Simulation summary

At the r²SCAN+rVV10 level, a short-circuited metal-insulator-metal stack (metal: Pt(111), insulator: wurtzite AlN(0001)) (8 cation planes thick, fcc Pt strained to fit the film, single domain, with 1/3 F added for each outermost cation at its top interface, polarized away from the top interface, at the interface that the polarization points away from) (remark: not checked against measurements; an interface reacted) shows a maximum height of the film's N atoms above its outermost cation plane of 2.14 Å.